Computed values

## unsupported 6-cation-layer HfO2 (101) slab cleaved from the tetragonal P42/nmc phase, indexed on a 3.6 × 3.6 × 5.2 Å cell, with 2 H2O taken up on each face, doped with 1 Al for Hf and 1 interstitial H per 45 Å² cell, dopants in the outermost cation layer at the face with the lower vacuum level before doping
r2SCAN+rVV10 results
remark: not checked against measurements; the doped film is only metastable; sensitive to the arrangement of H
mean bond-vector displacement upon doping in cation plane 1, counted from the undoped film's higher-vacuum-level face: 0.07 Å
mean bond-vector displacement upon doping in cation plane 2, counted from the undoped film's higher-vacuum-level face: 0.14 Å
mean bond-vector displacement upon doping in cation plane 3, counted from the undoped film's higher-vacuum-level face: 0.21 Å
mean bond-vector displacement upon doping in cation plane 4, counted from the undoped film's higher-vacuum-level face: 0.24 Å
mean bond-vector displacement upon doping in cation plane 5, counted from the undoped film's higher-vacuum-level face: 0.20 Å
mean bond-vector displacement upon doping in cation plane 6, counted from the undoped film's higher-vacuum-level face: 0.38 Å